Computed values

r2SCAN gives BeCu$_3$Se$_2$Te$_2$ (No. 5) a power reflection coefficient at 589 nm of 61.40 %, a RI at 589 nm of 0.437, an extinction coefficient k at 589 nm of 1.570, a RI at 193 nm of 1.840 and an extinction coefficient k at 193 nm of 1.744.

r²SCAN+rVV10 predicts that a (110)-oriented surface of Al$_3$CuRu (No. 107) (film thickness 8.8 Å) has a workfunction of 4.5 eV.

TM predicts that a neutral O interstitial in Ti5Si3N (P63/mcm) (36-atom cell) has an electronic density of states near the Fermi level (within about 0.4 eV) of 0.502 states/eV per atom.

r²SCAN+D3(BJ) predicts that In$_2$Pd (No. 140) has a cell volume per atom of 20 Å³ per atom.

r²SCAN+rVV10 gives the point defect Ru$_{\mathrm{Ir}}$ (next to 3 Al and 6 Th) in AlIrTh (No. 157) (sublattice concentration 1/9) a ΔE$_{sub}$ of 1.0 eV.

HSE06 gives the point defect v$_{\mathrm{Cd}}$ (q = 0) (site 4 of 8) in ordered CdSe$_{0.625}$Te$_{0.375}$ (No. 6) (32-atom host supercell, chemical potentials taken from the elemental phases) (remark: doubtful: it includes the strain energy of another functional's geometry) a defect formation energy of 3.8 eV.

r²SCAN+SOC gives C$_4$HfSiTi$_6$ (No. 187) an electronic density of states near the Fermi level (within about 0.4 eV) of 0.436 states/eV per atom.

SevenNet-l3i5 (machine-learned potential) gives the point defect Co$_{\mathrm{Rh}}$ in GePtRh (No. 216) (sublattice concentration 1/8) a ΔE$_{sub}$ of 0.8 eV.

vdW-DF-cx predicts that the point defect Ga$_{\mathrm{i}}$ (q = 0) in ordered In$_{0.75}$Ga$_{0.25}$As (No. 25) (32-atom host supercell, chemical potentials taken from the elemental phases) (remark: doubtful: it includes the strain energy of another functional's geometry) has a defect formation energy of 2.3 eV.

PBEsol predicts that Hf substituting for Mo (site 2 of 3) in Nb9Mo7 (Pm-3m) (1 in 14) has an electronic density of states near the Fermi level (within about 0.4 eV) of 0.829 states/eV per atom.

r²SCAN+SOC gives ordered Mg$_{0.5}$Zn$_{0.125}$Hg$_{0.375}$F (No. 166) (remark: doubtful: it includes the strain energy of another functional's geometry) a formation energy referenced to the R$\bar{3}$m phases of MgHgF$_2$ and MgZnF$_2$ of -1.764 meV atom⁻¹.

rev-vdW-DF2 gives a (110)-oriented surface of Cu$_2$MgY (No. 225) (film thickness 11.6 Å) a workfunction of 3.5 eV.

optPBE-vdW predicts that a (111) slab of Al$_2$CY$_6$ (~11 Å thick, indexed on the ordered crystal's axes) has a calculated band-gap energy of 0.0 eV.

HSE06+D3(BJ) predicts that HfSe$_2$Te$_4$VZr (No. 1) has an electronic density of states near the Fermi level (within about 0.4 eV) of 0.258 states/eV per atom, a spin polarization near the Fermi level of 24.66 % and a highest spin magnetic moment among all atomic sites of 1.927 μB.

vdW-DF-C09 predicts that a (100)-oriented surface of AsLaRh$_2$Sb (No. 129) (film thickness 8.8 Å) (remark: doubtful: it includes the strain energy of another functional's geometry) has an E$_{surf}$ of 1.4 J/m².

SevenNet-0 (machine-learned potential) gives Ca$_3$GeIn$_3$Pd$_2$ (No. 189) (remark: without LO-TO splitting) a highest Γ-point phonon frequency of 167 cm-1.

r2SCAN gives InNiSn (No. 216) (remark: doubtful: the k-mesh, or the interpolation on it, may be too coarse) a K$_0$ of 96 GPa.

r2SCAN predicts that the (001) surface of Ag2GeS3 (P21/c) (11.7 Å film) has an E$_{vac}$ − E$_{VBM}$ of 5.7 eV.

HSEsol predicts that the point defect Cu$_{\mathrm{Zn}}$ in AuGa$_2$Sc$_4$Zn (No. 166) (sublattice concentration 1/4) has an electronic density of states near the Fermi level (within about 0.4 eV) of 0.441 states/eV per atom.

PBEsol gives NbSi$_3$Ta$_3$ (No. 63) a cell volume per atom of 16 Å³ per atom.

LDA gives the point defect S$_{\mathrm{As}}$ (q = 0) in AsMo$_2$S$_2$ (No. 2) (30-atom host supercell, chemical potentials taken from the elemental phases) (remark: doubtful: it includes the strain energy of another functional's geometry) a defect formation energy of -0.9 eV.

PBEsol gives the point defect Sb$_{\mathrm{Re}}$ in O$_3$ReSr (No. 12) (sublattice concentration 1/6) a ΔE$_{sub}$ of 2.1 eV.

HSE06 gives a (11$\bar{2}$0)-oriented surface of AlCCrTi (No. 187) (film thickness 4.4 Å) an electronic density of states near the Fermi level (within about 0.2 eV) of 0.280 states/eV per atom.

PBEsol predicts that the point defect Fe$_{\mathrm{Pt}}$ (site 2 of 5) in CrPd$_3$Pt$_{12}$ (No. 123) (dopant: Fe, 8.33%) has an electronic density of states near the Fermi level (within about 0.4 eV) of 1.153 states/eV per atom, a spin polarization near the Fermi level of 9.60 %, a total spin moment m$_s$ of the cell of 7.526 μB and a highest spin magnetic moment among all atomic sites of 3.290 μB.